DFT results

r2SCAN+D3(BJ)-ATM+SOC gives Y3GeS2 in P-3m1 a DOS within ~0.2 eV of EF of 0.288 states/eV per atom.
optPBE-vdW gives GaY₂Si₂ in P4/mbm, tetragonal (remark: doubtful: the k-mesh, or the interpolation on it, may be too coarse) a DOS within ~0.2 eV of EF of 0.424 states/eV per atom.
r²SCAN gives BiScS₂ in C2/c, monoclinic a DOS within ~0.2 eV of EF of 0.120 states/eV per atom.
PBEsol predicts that PtNiCu2 in P4/mmm has a DOS within ~0.2 eV of EF of 1.249 states/eV per atom, a Hill-averaged shear modulus GH of 69.72 GPa, a Young's modulus E in the Hill approximation of 188.6 GPa, a stiffness matrix element C11 of 268.7 GPa, a stiffness matrix element C12 of 189.6 GPa and a stiffness matrix element C13 of 184.7 GPa.
r2SCAN-L predicts that Mo₂ScB₆ in P6/mmm, hexagonal has a DOS within ~0.2 eV of EF of 0.470 states/eV per atom.
r²SCAN predicts that RhSc₅ in C2/m, monoclinic has a DOS within ~0.2 eV of EF of 1.184 states/eV per atom.
MS1 gives NiLaCa₂Sr in P4/mmm, tetragonal a DOS within ~0.2 eV of EF of 0.713 states/eV per atom.
PBEsol gives FeSc₃O in Pm3̄m, cubic a DOS within ~0.2 eV of EF of 1.123 states/eV per atom, an electron spin polarization in an energy window around EF of 19.69 % and a maximum site-projected spin moment of 2.186 Bohr magnetons.